Simulation summary

crystal, functional, remark, activation barrier relative to the adsorbed reactant [eV]
formation of CHCHCHC* and an adsorbed hydrogen atom from CH2CHCHC* on silicon-terminated C49-type TiSi2(021) (Miller indices for a < c < b), optB88-vdW//rev-vdW-DF2, the same calculation in rev-vdW-DF2 missed its lab check, 0.95